First-principles data

- AlCpCl2 adsorbed on Al/Ru-terminated RuAl(110): detailed balance with unit sticking on r2SCAN+rVV10//rev-vdW-DF2 (remark: the same calculation in rev-vdW-DF2 missed its lab check on binding energies; an adsorbate's ring lies on the surface, and has nearly left its metal; the slab's lower magnetic state isn't used) common logarithm of the desorption rate coefficient k_des in s⁻¹ at 200 °C -20.3, common logarithm of the desorption rate coefficient k_des in s⁻¹ at 300 °C -13.5, common logarithm of the desorption rate coefficient k_des in s⁻¹ at 400 °C -8.7
- CuI on the Al/Cu-terminated (101) facet of the θ phase of CuAl2: detailed balance with unit sticking on RPBE//rev-vdW-DF2 (remark: the same calculation in rev-vdW-DF2 missed its lab check on binding energies) common logarithm of the desorption rate coefficient k_des in s⁻¹ at 200 °C -10.5, common logarithm of the desorption rate coefficient k_des in s⁻¹ at 300 °C -5.9, common logarithm of the desorption rate coefficient k_des in s⁻¹ at 400 °C -2.7